DFT results

Cr2AlC [R3m], (11-20) surface, 5.6 Å film by DFT-r2SCAN (remark: doubtful) -> D(E) averaged from about 0.2 eV below to about 0.2 eV above E_F 0.477 states/eV per atom, spin polarisation near the Fermi level 73.90 %, largest on-site spin moment 2.470 μ_B
CaRuP [P4/nmm] by AM05 -> D(E) averaged from about 0.2 eV below to about 0.2 eV above E_F 0.651 states/eV per atom